Computed values

When a dilute K impurity in δ′-NbN is calculated with r²SCAN, the solution energy of K on the Nb site is 3.16 eV, the ΔH<sub>sol</sub>(K on Nb site) at saturation is 3.53 eV, the relaxation volume of K on the Nb site is 6.1 Å3 and the solute–vacancy binding energy of K substituting for Nb is 0.36 eV.